First-principles data

HSE06 on r2SCAN geometries gives an O atom (bonded to 1 In and 3 Zn at 1.91 to 2.14 Å) in amorphous InGaZnO4 with a low mass density of 5.53 g cm⁻³ (defect-free, melt-quenched sample 1) (remark: such values missed their lab check; a learned potential made the glass; the sign means little, as η is near 1) a nuclear quadrupole coupling constant C_Q of ¹⁷O of 2.51 MHz.